DFT results

Formula	Symmetry	Functional	Result	lab value
ordered HgS$_{0.5}$Se$_{0.5}$	No. 160	Stillinger-Weber (force field)	shear modulus (VRH average) 21.29 GPa; VRH Young's modulus 57.06 GPa; elastic stiffness coefficient c$_{11}$ 90.87 GPa; elastic stiffness coefficient c$_{12}$ 45.74 GPa; elastic stiffness coefficient c$_{13}$ 42.13 GPa; elastic stiffness coefficient c$_{33}$ 93.58 GPa	-
SnPbCd$_2$Li$_4$	No. 166	SevenNet-l3i5 (machine-learned potential)	shear modulus (VRH average) 7.25 GPa; VRH Young's modulus 20.19 GPa; elastic stiffness coefficient c$_{11}$ 47.84 GPa; elastic stiffness coefficient c$_{12}$ 25.33 GPa; elastic stiffness coefficient c$_{13}$ 20.97 GPa; elastic stiffness coefficient c$_{33}$ 51.39 GPa	-
Pt$_5$Lu	No. 191	PET-OMat-S (machine-learned potential)	shear modulus (VRH average) 69.81 GPa; VRH Young's modulus 186.2 GPa; elastic stiffness coefficient c$_{11}$ 271.3 GPa; elastic stiffness coefficient c$_{12}$ 154.6 GPa; elastic stiffness coefficient c$_{13}$ 121.2 GPa; elastic stiffness coefficient c$_{33}$ 342.2 GPa	-
ordered PbZr$_{0.5}$Ti$_{0.5}$O$_3$	No. 123	DFT-r2SCAN	shear modulus (VRH average) 92.90 GPa; VRH Young's modulus 237.9 GPa; ΔE relative to R3m 39.88 meV per atom; VRH Poisson's ratio 0.281; polycrystalline P-wave velocity 6.120 km/s	PbZr0.5Ti0.5O3 (alloy): shear modulus 30 GPa (ceramic, sample possibly porous)